Compound; Symmetry; Theory; Result
Hf4N3; I-43m; r2SCAN; heat of formation -1.63 eV per atom
Rb4PbTiO6; C2/m; r2SCAN+U; cell volume per atom 19.0 A^3/atom
Tm2Te3; Fddd; r2SCAN+rVV10, harmonic; "ω_min at cell-doubling q-points (r2SCAN, negative if imaginary) 21 cm-1; highest Γ-point phonon frequency without LO-TO splitting (r2SCAN) 161 cm-1; r2SCAN-calculated lowest optical vibrational frequency at Γ (minus sign for imaginary modes) 34 cm-1; average phonon frequency (r2SCAN) 101 cm-1; DFT-r2SCAN zero point energy 18.8 meV atom⁻¹; upper-to-lower edge frequency ratio of the lowest phonon band gap (r2SCAN, 1 if no gap) 1"
Sc4C3; I-43d; r2SCAN; cell volume per atom 13.3 A^3/atom